Simulation summary

r²SCAN predicts that orthorhombic HfP2S6 [Fdd2] (-1% (001) biaxial strain) (remark: doubtful) has an effective mass of electrons of 1.94 m0.

GGA-PBE gives monoclinic ordered WGe0.5Si1.5 [Cm] (-1.2% (001) biaxial strain) a longest Ge–neighbour distance in the first coordination sphere of 2.686 angstrom and a perpendicular strain ε_⊥ along the (001) normal of 0.604 %.

rev-vdW-DF2 predicts that orthorhombic ordered W0.75Mo0.25S2 [Pmm2] (remark: doubtful) has an effective mass of electrons of 0.61 m0.

SevenNet-0 (machine-learned potential) gives monoclinic Mo2W3HfN6 [C2/m] (-1.2% (001) biaxial strain) an E_strain of 7.640 meV per atom and a mean in-plane stress σ_∥ (positive = tensile) of -10.19 GPa.

BLYP predicts that hcp lanthanum (+0.8% (0001) biaxial strain) (remark: doubtful) has an average band velocity magnitude at E_F of 3.119 10⁵ m/s.

PET-MAD-S 1.6 (machine-learned potential) gives tetragonal TaZrC2 [P4/mmm] (+1.6% (001) biaxial strain) a V/N of 12.4 Å³/atom.

GGA-PBEsol predicts that monoclinic ordered In0.625Ga0.125Al0.25N [Cm] has a V/N of 13.6 Å³/atom.

rev-vdW-DF2 gives monoclinic ordered Sn0.125Ge0.875Se [Cm] (uniaxial strain ∥ [100]: +2%) an E_strain of 0.522 meV per atom and a uniaxial tensile stress (negative in compression) of 0.378 GPa.

GGA-PBEsol gives InAlPAs [Pmm2] (+4.5% shear strain between [100] and [001]) a lowest q = 0 optical phonon frequency ν_opt (minus sign if imaginary) of 76.50 cm⁻¹.

GGA-PBEsol gives orthorhombic disodium tellurate [Fddd] (remark: doubtful) a hole eff. mass (directional harmonic avg.) of 3.025 m0.

GGA-PBEsol gives cubic GaPdLi2 [F-43m] a V/N of 13.6 Å³/atom.

GGA-PBE predicts that ZrSiO4 [I41/amd] has an a of 6.677 angstrom, a lattice parameter c of 6.030 angstrom, a mass density of 4.529 g/cm^3, a nearest-neighbor distance averaged over all atoms of 1.725 angstrom, a distance from oxygen to the closest atom in its first coordination shell of 1.640 angstrom and a longest O–neighbour distance in the first coordination sphere of 1.640 angstrom. In experiments on it, a = 6.61, c = 5.98 Å (zircon) and the density is 4.69 g/cm³ (zircon, 298 K).